formula & method & result \\
\hline
arsenic impurity occupying silicon site 1 in plane 5, surrounded by 4 Si, at an amorphous Ti$_{0.50}$Si$_{0.50}$ contact on silicon (wide sample 1) & DFT-r2SCAN & volume added by the dopant -0.201 Å³; energy left once the dopant is taken out -8e-05 eV; volume change left once the dopant is taken out, in size 0.15 Å³ \\
Cu Σ19(331) GB with S_Cu at the loose site & LDA (SIESTA, on a learned potential's structure, single-ζ) & specific resistance 0.9477 fΩ m² \\
a Σ3(111) grain boundary in Cu with its roomy atom taken out and its tight atom taken out, in a 3-fold cell & r2SCAN (CP2K, on a learned potential's structure) & specific resistance 0.3673 fΩ m² \\
oxygen on Ru(0001) at +2% strain & HSE06 (our DFT code) & O adsorption energy at 1/4 ML -2.90 eV; change in work function at 1/4 ML 0.38 eV \\